Relaxed structures from a DFT study of Au on Al's site at the Al core of the 90° Shockley partial in AlSb (F-43m)

They can include metastable forms and reference structures, such as a clean host or a free molecule. Learned potentials proposed many of the starting structures, and made any amorphous part.

The defect in the dipole's cell (Al287AuSb288, charge -2), relaxed in r2SCAN:
576
Lattice="21.3824 -21.4636 0.0156 23.9224 21.4636 -0.0279 0 0 17.4789" pbc="T T T"
Sb 22.25 -18.339 0.012
Al 24.753 -17.436 0.015
Sb 24.638 -14.758 0.009
Sb 17.073 -14.737 0.01
Al 19.604 -13.84 0.012
Sb 11.963 -11.164 0.02
Sb 19.562 -11.164 0.008
Al 22.088 -10.27 0.008
Sb 22.12 -7.594 0.005
Sb 29.621 -7.618 0
Al 32.13 -6.754 0.022
Al 9.367 -6.666 0.013
Al 24.642 -6.699 0.005
Al 17.113 -6.634 0.018
Sb 32.191 -4.076 0.021
Sb 9.246 -3.99 0.029
Sb 24.776 -4.018 0.001
Al 19.751 -3.151 0.02
Al 4.171 -3.121 0.015
Al 27.3 -3.116 -0.005
Al 1.235 0.453 0.027
Sb 23.026 3.119 -0.002
Sb 38.588 3.095 0.014
Sb 15.639 3.29 0.009
Al 25.556 4.033 0
Al 41.114 4.049 -0.009
Al 18.134 4.084 -0.002
Sb 18.205 6.742 0.01
Sb 25.685 6.711 0.002
Sb 33.328 6.657 0.035
Al 20.703 7.618 0.002
Al 28.219 7.6 0.008
Al 35.873 7.594 0.003
Sb 13.214 10.251 -0.014
Sb 20.726 10.286 0.007
Sb 28.261 10.281 0.004
Al 15.717 11.117 0.028
Al 23.228 11.189 -0.002
Al 30.794 11.177 0.016
Sb 23.186 13.865 -0.006
Sb 30.764 13.86 -0.001
Al 18.181 14.673 -0.008
Al 25.697 14.762 -0.008
Sb 25.577 17.438 -0.018
Al 20.544 18.317 -0.018
Sb 3.783 -0.453 0.094
Al 8.68 0.422 0.063
Al 33.301 3.954 0.089
Sb 15.69 13.778 0.073
Al 34.71 -3.277 0.211
Al 15.133 0.685 0.273
Sb 35.241 -0.666 0.726
Al 12.772 0.655 1.38
Sb 37.886 -0.659 1.937
Sb 13.335 -3.884 1.993
Al 13.276 -6.58 2.1
Al 16.013 -3.098 2.121
Sb 31.339 -0.498 2.13
Al 26.464 0.464 2.111
Sb 11.949 3.162 2.058
Al 7.077 4.071 2.139
Al 9.481 7.627 2.12
Sb 18.489 -18.317 2.194
Al 21.006 -17.418 2.197
Sb 20.876 -14.747 2.192
Sb 28.37 -14.729 2.17
Al 15.758 -13.873 2.196
Al 23.391 -13.854 2.191
Sb 15.753 -11.176 2.185
Sb 23.345 -11.18 2.187
Sb 30.83 -11.182 2.167
Al 33.347 -10.361 2.182
Al 18.301 -10.279 2.206
Al 25.854 -10.277 2.189
Al 10.699 -10.218 2.208
Sb 33.336 -7.712 2.187
Sb 18.338 -7.604 2.204
Sb 25.881 -7.604 2.185
Sb 10.714 -7.51 2.194
Al 20.872 -6.697 2.198
Al 28.391 -6.723 2.182
Sb 5.479 -3.996 2.213
Sb 21.029 -4.019 2.203
Sb 28.494 -4.044 2.178
Al 38.257 -3.301 2.189
Al 31.002 -3.175 2.2
Al 23.561 -3.118 2.194
Al 8.009 -3.048 2.248
Sb 16.542 -0.456 2.244
Sb 23.909 -0.447 2.167
Al 19.034 0.429 2.203
Al 42.794 0.48 2.154
Sb 4.612 3.113 2.182
Sb 19.296 3.111 2.187
Sb 26.836 3.129 2.173
Al 37.183 3.906 2.196
Al 21.8 4.02 2.187
Al 29.412 4.003 2.182
Al 14.387 4.161 2.158
Sb 37.136 6.623 2.179
Sb 21.925 6.699 2.187
Sb 29.505 6.692 2.186
Sb 14.448 6.804 2.193
Al 16.964 7.606 2.194
Al 24.435 7.611 2.187
Al 32.061 7.572 2.229
Sb 16.973 10.264 2.21
Sb 24.479 10.292 2.186
Sb 32.094 10.278 2.2
Al 19.468 11.16 2.192
Al 27 11.194 2.187
Sb 19.427 13.83 2.191
Sb 26.974 13.875 2.181
Al 21.918 14.742 2.181
Al 29.501 14.786 2.186
Sb 21.796 17.416 2.168
Al 24.286 18.33 2.165
Sb 23.929 21.002 2.172
Al 35.829 -6.86 2.299
Al 5.112 0.456 2.253
Sb 34.535 3.041 2.323
Sb 35.795 -4.207 2.422
Sb 7.708 -0.37 2.413
Al 33.788 0.461 2.652
Sb 12.781 -0.404 3.926
Al 12.192 -3.009 4.242
Al 38.905 0.462 4.238
Sb 14.512 -7.509 4.332
Sb 27.592 -0.454 4.333
Sb 41.49 -0.458 4.277
Al 30.095 0.463 4.263
Sb 15.555 3.109 4.315
Al 41.108 4.037 4.344
Al 10.749 4.11 4.262
Sb 10.723 6.771 4.296
Al 20.542 18.337 4.345
Sb 22.26 -18.336 4.38
Al 24.763 -17.435 4.384
Sb 17.071 -14.751 4.375
Sb 24.634 -14.764 4.376
Al 19.607 -13.864 4.381
Al 27.135 -13.869 4.37
Sb 11.964 -11.175 4.386
Sb 19.575 -11.192 4.379
Sb 27.08 -11.202 4.369
Al 22.097 -10.287 4.375
Al 29.583 -10.33 4.357
Al 14.496 -10.214 4.362
Sb 29.576 -7.674 4.365
Sb 22.136 -7.611 4.371
Al 32.093 -6.891 4.372
Al 24.652 -6.705 4.371
Al 17.084 -6.649 4.378
Al 9.461 -6.536 4.385
Sb 32.093 -4.255 4.361
Sb 39.479 -4.1 4.404
Sb 17.17 -3.962 4.394
Sb 24.792 -4.029 4.37
Sb 9.489 -3.806 4.39
Al 4.14 -3.134 4.385
Al 19.762 -3.114 4.377
Al 27.306 -3.128 4.365
Sb 3.778 -0.462 4.376
Sb 20.147 -0.447 4.448
Al 15.286 0.413 4.406
Al 22.701 0.449 4.389
Al 1.256 0.46 4.356
Sb 23.041 3.121 4.369
Sb 30.665 3.097 4.394
Sb 38.563 3.12 4.361
Sb 8.25 3.252 4.358
Al 18.056 3.999 4.363
Al 25.575 4.032 4.36
Sb 33.325 6.647 4.441
Sb 18.168 6.678 4.377
Sb 25.703 6.716 4.365
Al 13.214 7.647 4.372
Al 20.672 7.578 4.37
Al 28.237 7.618 4.366
Al 35.875 7.579 4.373
Sb 13.205 10.296 4.377
Sb 20.709 10.253 4.371
Sb 28.291 10.308 4.366
Al 15.725 11.107 4.403
Al 23.211 11.169 4.371
Al 30.83 11.23 4.375
Sb 15.709 13.758 4.445
Sb 23.173 13.846 4.365
Sb 30.841 13.934 4.363
Al 18.181 14.693 4.386
Al 25.682 14.748 4.363
Sb 25.554 17.422 4.354
Al 33.289 3.941 4.508
Al 34.513 -3.302 4.599
Al 8.834 0.659 4.698
Sb 34.015 -0.681 5.132
Al 11.197 0.639 5.782
Sb 31.357 -0.665 6.315
Sb 11.915 3.161 6.433
Sb 30.831 -11.184 6.543
Sb 15.774 -11.145 6.544
Sb 18.353 -7.59 6.549
Al 13.271 -6.589 6.543
Sb 21.031 -4.027 6.549
Sb 13.318 -3.883 6.536
Al 30.963 -3.297 6.536
Sb 37.902 -0.506 6.475
Al 26.451 0.48 6.541
Al 42.776 0.465 6.468
Al 14.412 4.028 6.514
Al 21.789 4.006 6.55
Sb 14.435 6.702 6.534
Al 9.486 7.617 6.497
Al 24.433 7.597 6.55
Sb 26.966 13.857 6.544
Al 21.916 14.746 6.547
Al 29.492 14.761 6.542
Sb 21.796 17.425 6.534
Al 24.286 18.339 6.535
Sb 23.953 21.017 6.511
Sb 18.465 -18.331 6.56
Al 20.992 -17.439 6.566
Sb 20.87 -14.768 6.566
Sb 28.366 -14.722 6.572
Al 23.385 -13.869 6.564
Al 15.803 -13.83 6.561
Sb 23.339 -11.195 6.562
Al 18.318 -10.266 6.556
Al 25.847 -10.296 6.553
Al 33.337 -10.325 6.576
Al 10.702 -10.225 6.572
Sb 33.33 -7.675 6.585
Sb 25.868 -7.626 6.557
Sb 10.713 -7.516 6.57
Al 28.377 -6.762 6.554
Al 35.836 -6.848 6.639
Al 20.893 -6.703 6.555
Sb 28.455 -4.096 6.556
Sb 5.467 -4.027 6.556
Al 38.218 -3.188 6.566
Al 7.991 -3.069 6.556
Al 23.57 -3.123 6.553
Al 15.941 -3.042 6.597
Sb 23.932 -0.455 6.565
Al 4.898 0.445 6.604
Al 18.829 0.44 6.624
Sb 4.607 3.124 6.559
Sb 19.268 3.104 6.556
Sb 26.818 3.143 6.555
Al 29.378 4.035 6.553
Al 37.279 4.027 6.582
Al 7.08 4.079 6.571
Sb 21.918 6.689 6.554
Sb 29.493 6.717 6.56
Sb 37.195 6.71 6.557
Al 16.94 7.572 6.562
Al 32.044 7.604 6.597
Sb 16.963 10.237 6.584
Sb 24.477 10.278 6.552
Sb 32.088 10.3 6.568
Al 19.463 11.132 6.557
Al 26.999 11.177 6.551
Sb 19.435 13.8 6.555
Sb 35.804 -4.195 6.715
Sb 7.383 -0.448 6.657
Sb 34.741 3.092 6.698
Sb 16.218 -0.365 6.776
Al 35.469 0.505 7.015
Sb 11.164 -0.435 8.303
Al 11.814 -3.038 8.642
Al 30.35 0.46 8.616
Al 39.149 0.452 8.61
Al 10.76 4.093 8.636
Al 19.609 -13.854 8.748
Al 27.128 -13.822 8.745
Sb 19.572 -11.18 8.742
Sb 27.093 -11.158 8.743
Al 22.095 -10.279 8.745
Al 29.604 -10.288 8.728
Al 14.506 -10.247 8.737
Sb 14.545 -7.558 8.711
Sb 22.132 -7.602 8.747
Sb 29.622 -7.618 8.742
Al 17.109 -6.687 8.741
Al 24.652 -6.702 8.742
Sb 39.472 -4.128 8.724
Sb 17.233 -4.014 8.72
Sb 24.794 -4.022 8.739
Al 4.167 -3.122 8.749
Al 19.797 -3.135 8.742
Al 27.314 -3.116 8.733
Sb 20.161 -0.468 8.744
Sb 27.761 -0.452 8.663
Sb 41.653 -0.466 8.688
Al 22.684 0.452 8.727
Sb 8.312 3.114 8.725
Sb 23.026 3.121 8.74
Sb 30.697 3.118 8.711
Sb 15.634 3.257 8.738
Al 25.559 4.035 8.739
Al 41.114 4.046 8.731
Al 18.126 4.071 8.748
Sb 18.201 6.731 8.748
Sb 25.687 6.712 8.741
Sb 10.716 6.75 8.678
Al 13.22 7.601 8.714
Al 20.699 7.611 8.742
Al 28.221 7.603 8.747
Al 35.874 7.592 8.742
Sb 13.211 10.255 8.724
Sb 20.724 10.28 8.746
Sb 28.265 10.284 8.742
Al 23.226 11.185 8.736
Sb 23.184 13.862 8.732
Sb 30.773 13.866 8.737
Al 18.18 14.673 8.731
Al 25.695 14.761 8.729
Sb 25.574 17.437 8.718
Al 20.542 18.317 8.722
Sb 22.251 -18.341 8.754
Al 24.753 -17.437 8.756
Sb 24.639 -14.76 8.751
Sb 17.074 -14.74 8.751
Sb 11.962 -11.164 8.763
Al 32.131 -6.753 8.764
Al 9.379 -6.662 8.761
Sb 32.193 -4.075 8.764
Sb 9.28 -3.984 8.76
Sb 3.782 -0.454 8.834
Al 8.673 0.421 8.806
Al 1.234 0.452 8.767
Sb 38.588 3.094 8.754
Al 33.302 3.955 8.829
Sb 33.329 6.658 8.775
Al 15.716 11.117 8.767
Al 30.8 11.182 8.756
Sb 15.689 13.779 8.813
Al 34.712 -3.277 8.953
Al 15.109 0.661 9.079
Sb 35.242 -0.666 9.466
Al 12.745 0.645 10.169
Sb 37.887 -0.659 10.678
Sb 13.339 -3.883 10.772
Al 26.462 0.463 10.85
Sb 11.951 3.167 10.799
Sb 18.488 -18.318 10.934
Al 21.006 -17.418 10.939
Sb 20.876 -14.747 10.935
Sb 28.37 -14.729 10.911
Al 15.758 -13.874 10.937
Al 23.391 -13.854 10.932
Sb 15.753 -11.177 10.932
Sb 23.345 -11.18 10.93
Sb 30.83 -11.183 10.908
Al 33.347 -10.361 10.923
Al 18.302 -10.281 10.925
Al 25.853 -10.277 10.93
Sb 33.335 -7.712 10.928
Sb 18.34 -7.607 10.935
Sb 25.881 -7.604 10.929
Sb 10.713 -7.511 10.943
Al 20.874 -6.698 10.929
Al 28.391 -6.723 10.923
Al 13.276 -6.582 10.87
Sb 5.476 -3.997 10.94
Sb 21.026 -4.019 10.938
Sb 28.494 -4.044 10.922
Al 38.257 -3.301 10.93
Al 31.001 -3.174 10.943
Al 16.022 -3.106 10.924
Al 23.558 -3.119 10.917
Sb 31.339 -0.497 10.871
Sb 23.907 -0.447 10.912
Al 42.794 0.48 10.894
Sb 4.613 3.113 10.923
Sb 19.296 3.111 10.933
Sb 26.836 3.129 10.912
Al 37.183 3.906 10.935
Al 21.799 4.019 10.931
Al 29.411 4.002 10.922
Al 7.077 4.07 10.883
Al 14.395 4.154 10.897
Sb 37.136 6.622 10.92
Sb 21.925 6.698 10.927
Sb 29.505 6.691 10.925
Sb 14.45 6.799 10.922
Al 9.481 7.626 10.863
Al 16.964 7.605 10.934
Al 24.435 7.611 10.927
Sb 16.973 10.264 10.948
Sb 24.479 10.291 10.924
Sb 32.093 10.277 10.94
Al 19.468 11.159 10.93
Al 27 11.193 10.925
Sb 19.426 13.829 10.93
Sb 26.974 13.875 10.918
Al 21.918 14.741 10.919
Al 29.501 14.785 10.924
Sb 21.796 17.415 10.907
Al 24.285 18.33 10.903
Sb 23.929 21.002 10.912
Al 10.699 -10.219 10.954
Al 35.829 -6.86 11.039
Al 8.006 -3.052 10.983
Sb 16.547 -0.463 11.017
Al 19.035 0.429 10.974
Al 5.112 0.456 10.992
Al 32.06 7.572 10.97
Sb 34.535 3.04 11.062
Sb 35.795 -4.207 11.164
Sb 7.707 -0.373 11.154
Al 33.789 0.46 11.392
Sb 12.798 -0.427 12.691
Al 12.166 -3.029 13.036
Sb 41.491 -0.458 13.018
Al 30.091 0.462 13.003
Al 38.907 0.463 12.978
Sb 15.56 3.108 13.044
Al 10.752 4.107 13.009
Sb 10.725 6.768 13.036
Sb 22.259 -18.334 13.122
Al 24.763 -17.434 13.124
Sb 24.633 -14.763 13.117
Sb 17.07 -14.748 13.116
Al 19.603 -13.85 13.118
Al 27.134 -13.868 13.111
Sb 11.965 -11.176 13.13
Sb 19.565 -11.175 13.116
Sb 27.078 -11.2 13.111
Al 22.09 -10.279 13.113
Al 29.582 -10.329 13.098
Al 14.493 -10.196 13.105
Sb 29.574 -7.674 13.107
Sb 22.125 -7.604 13.114
Sb 14.518 -7.496 13.091
Al 32.092 -6.892 13.113
Al 24.642 -6.701 13.11
Al 17.091 -6.605 13.099
Al 9.448 -6.541 13.134
Sb 32.091 -4.255 13.103
Sb 39.481 -4.1 13.144
Sb 24.773 -4.025 13.108
Sb 9.459 -3.814 13.121
Al 4.141 -3.134 13.119
Al 19.707 -3.133 13.1
Al 27.291 -3.129 13.103
Sb 3.779 -0.461 13.115
Sb 27.587 -0.455 13.074
Al 22.68 0.443 13.133
Al 1.257 0.462 13.096
Sb 23.04 3.117 13.111
Sb 30.663 3.096 13.133
Sb 38.564 3.121 13.101
Sb 8.252 3.249 13.099
Al 18.055 4.004 13.112
Al 25.571 4.029 13.099
Al 41.109 4.039 13.084
Sb 18.171 6.683 13.115
Sb 25.701 6.713 13.104
Al 13.218 7.64 13.107
Al 20.673 7.582 13.11
Al 28.234 7.614 13.105
Al 35.874 7.58 13.113
Sb 13.207 10.291 13.114
Sb 20.71 10.256 13.109
Sb 28.287 10.305 13.104
Al 15.726 11.106 13.142
Al 23.212 11.171 13.109
Al 30.824 11.225 13.115
Sb 23.174 13.848 13.104
Sb 30.831 13.928 13.101
Al 18.182 14.693 13.125
Al 25.683 14.748 13.101
Sb 25.556 17.423 13.09
Al 20.544 18.337 13.085
Sb 17.154 -3.96 13.155
Sb 20.136 -0.46 13.21
Al 15.303 0.401 13.21
Al 33.287 3.94 13.247
Sb 33.323 6.645 13.181
Sb 15.71 13.757 13.184
Al 34.511 -3.302 13.34
Al 8.84 0.655 13.441
Sb 34.012 -0.681 13.873
Al 11.205 0.63 14.525
Sb 31.353 -0.666 15.056
Sb 37.902 -0.505 15.214
Al 42.778 0.466 15.207
Sb 11.925 3.155 15.175
Al 14.423 4.026 15.248
Al 9.488 7.617 15.236
Sb 18.465 -18.329 15.299
Al 20.989 -17.43 15.305
Sb 20.865 -14.756 15.305
Sb 28.368 -14.722 15.311
Al 23.382 -13.863 15.304
Al 15.801 -13.821 15.3
Sb 23.332 -11.188 15.301
Sb 30.832 -11.185 15.282
Sb 15.773 -11.138 15.284
Al 25.841 -10.291 15.293
Al 33.34 -10.331 15.314
Al 10.683 -10.237 15.312
Al 18.311 -10.238 15.297
Sb 33.331 -7.679 15.324
Sb 18.334 -7.568 15.29
Sb 25.859 -7.622 15.297
Sb 10.693 -7.542 15.309
Al 28.37 -6.76 15.294
Al 20.871 -6.687 15.295
Al 13.228 -6.554 15.281
Sb 28.443 -4.094 15.295
Sb 5.456 -4.029 15.295
Sb 21 -4.015 15.288
Sb 13.294 -3.893 15.28
Al 30.954 -3.297 15.275
Al 38.219 -3.188 15.305
Al 7.977 -3.076 15.293
Al 23.538 -3.125 15.292
Au 15.845 -3.048 15.331
Sb 23.924 -0.458 15.305
Al 4.901 0.446 15.343
Al 26.441 0.476 15.28
Sb 4.607 3.124 15.298
Sb 19.288 3.118 15.295
Sb 26.814 3.139 15.294
Al 21.795 4.021 15.289
Al 29.372 4.03 15.292
Al 37.279 4.029 15.321
Al 7.081 4.079 15.31
Sb 14.438 6.701 15.271
Sb 21.925 6.701 15.294
Sb 29.486 6.709 15.299
Sb 37.195 6.712 15.296
Al 16.942 7.574 15.301
Al 24.438 7.604 15.289
Al 32.035 7.594 15.337
Sb 16.964 10.24 15.324
Sb 24.478 10.283 15.291
Sb 32.074 10.285 15.307
Al 19.465 11.134 15.296
Al 26.999 11.179 15.29
Sb 19.437 13.801 15.294
Sb 26.964 13.858 15.284
Al 21.919 14.747 15.287
Al 29.488 14.759 15.282
Sb 21.8 17.427 15.273
Al 24.292 18.34 15.275
Sb 23.954 21.017 15.251
Al 35.837 -6.849 15.378
Sb 7.383 -0.45 15.397
Al 18.777 0.464 15.368
Sb 34.74 3.092 15.438
Sb 35.805 -4.196 15.455
Sb 16.238 -0.386 15.533
Al 35.469 0.505 15.754
Sb 11.158 -0.45 17.039
Al 11.779 -3.074 17.318
Al 39.149 0.453 17.348
Sb 14.551 -7.543 17.429
Sb 17.222 -3.999 17.446
Sb 27.756 -0.453 17.401
Sb 41.653 -0.465 17.427
Al 30.345 0.459 17.355
Al 10.763 4.092 17.37
Sb 10.718 6.75 17.417
Al 27.128 -13.821 17.482
Sb 27.092 -11.157 17.48
Al 29.604 -10.287 17.466
Al 14.504 -10.226 17.473
Sb 39.474 -4.127 17.462
Sb 20.155 -0.478 17.464
Al 22.668 0.448 17.465
Sb 8.314 3.114 17.463
Sb 30.695 3.116 17.451
Al 13.224 7.597 17.454
